{"formula": "amorphous HfO2 surface with an OH density of 6.7 nm⁻²", "case": "reaction C6H15Si* + H2O → C6H16OSi + H* at a full inhibitor layer of butyl(dimethylamino)dimethylsilane (bound by SiMe2(nBu)(NMe2) + H* → SiC6H15* + C2H7N; 2.5 per nm²), 10 Pa gas pressure, 1.19 nm² cell", "xc": "transition-state theory on optB88-vdW//r²SCAN+rVV10", "remark": "r2SCAN+rVV10 missed its lab check on layers' densities and losses; one patch of a glass that a learned potential made; the saddle may be that of another motion; with estimated vibrations", "log10 of the forward rate constant from the adsorbed state (s⁻¹) at 250 °C": 1.9}